Simulation summary

r²SCAN ΔSCF run on 2H-WSe₂, defect pair of the H interstitial and Nb on the W site (Hᵢ–Nb(W)), 2H polytype, at the measured lattice, charge 0, atom: W with 1 H at 1.89 Å and 6 Se at 2.52 to 2.56 Å, 1.9 Å from the defect (remark: such values missed their lab check, which had only other elements) finished: ΔEB(W 4f) relative to the perfect crystal = 0.32 eV, initial-state contribution to the W 4f core-level shift relative to the perfect crystal = 0.30 eV, ΔEB(W 4f) due to final-state effects (vs. the pristine host) = 0.02 eV
LAK on r²SCAN geometries run on amorphous In-Ga-Zn oxide (In:Ga:Zn = 10:1:1), O atom (bonded to 3 In and 1 Zn; 3.51 Å from the defect) at an O vacancy with one H 3.1 Å away (charge -1; as H on metal; the missing O was bonded to 4 In; the metals nearest to the vacant site are In at 1.7 Å, In at 1.9 Å, In at 2.2 Å, In at 3.1 Å and In at 3.7 Å) (remark: such values missed their lab check; a learned potential made the glass; it may ionize in a larger cell; metals trap two of the electrons, and in HSE06 such forms are almost never as stable as charge +1) finished: ¹⁷O quadrupole coupling constant (C_Q) = 3.08 MHz